Calculated properties

formula, symmetry, theory, result
cubic lithium rhodium hydride LiRhH₃, Pm3̄m, r²SCAN, plasma frequency 6.58 eV; rms Fermi velocity 10.2 ×10⁵ m/s; resistivity times mean free path 11.6 ×10⁻¹⁶ Ω m²
Sc8IrAu2, C2/m, r²SCAN, volume 21.1 Å³/atom
tetragonal cesium lithium gold chloride Cs₂LiAuCl₆, I4/mmm, r2SCAN+rVV10 shifted to the HSE06 gap, refractive index at long wavelengths 1.95; electronic permittivity 3.82; refractive index at 589 nm 2.19; birefringence at long wavelengths 0.288; birefringence at 589 nm 0.434; onset of direct absorption at 1 per μm 2.52 eV
tetragonal intermetallic Ti₅Fe₄Ir, P4/mmm, r²SCAN, nearest neighbours (Ti–Fe) 2.55 Å; nearest neighbours (Ti–Ir) 2.69 Å